Simulation summary

HSE06@PBE predicts that the (110) surface of antifluorite lithium sulphide (22.1 Å thick film) has an ionization potential of 6.13 eV.
HSE06 predicts that the (100) surface of potassium manganese trichloride (KMnCl<sub>3</sub>) [P4/mbm] (10.3 Å thick film) (remark: not the ground state) has an ionization potential of 6.82 eV.
LDA predicts that a two-dimensional (2D) nanosheet of Pb<sub>2</sub>CaO<sub>2</sub>Cl<sub>2</sub> has an ionization potential of 6.50 eV.
TM gives the (10-11) surface of potassium calcium bromide (KCaBr<sub>3</sub>) [R-3] (12.5 Å thick film) an ionization potential of 6.19 eV.